First-principles data

When the (11-20) surface of Hg2ZnTe3 (P3m1) (9.0 Å film) is calculated with DFT-r2SCAN, the electron affinity (EA) is 4.02 eV.

We ran rVV10 on a substitutional Pd impurity at the Ge site (Pd_Ge) in orthorhombic copper germanate (12.5% Pd) (remark: not the ground state) and found that its total spin magnetic moment of the cell is 4 μ_B and its largest local spin magnetic moment μ_spin is 0.608 μ_B.

We ran rVV10 on an atomically thin sheet of rhombohedral Sb2S2Te (R3m) (2 layers) and found that its cleavage energy E_cl is 0.50 J/m².

We ran r2SCAN+SOC on orthorhombic ordered Zr2Al0.75In0.25 (Imm2) and found that its density of states N(E) averaged over approximately E_F ± 0.4 eV is 0.874 states/eV per atom.

When trigonal YCuZn (P31m) is calculated with DFT-r2SCAN, the a-axis lattice constant is 7.029 Å and the cell length c is 3.900 Å.

We ran WC on the (001) surface of SrGeF6 (Fm-3m) (12.6 Å film) (remark: doubtful: it includes the strain energy of another functional's geometry) and found that its surface energy per unit area is 0.36 J/m².

When a (010) film of FrLi2As (about 14 Å thick (on the ordered crystal's own axes), with In for the outermost Li) is calculated with WC, the calculated band gap is 0.55 eV.

We ran DFT-PBEsol on orthorhombic TiAlO3 (Pnma) and found that its density of states N(E) averaged over approximately E_F ± 0.4 eV is 0.431 states/eV per atom, its DOS spin polarization near E_F is 97.03 %, its largest local spin magnetic moment μ_spin is 0.906 μ_B and its ΔE_mix vs. Pbcn Al2O3 and Pbcn Ti2O3 is 73.02 meV per atom.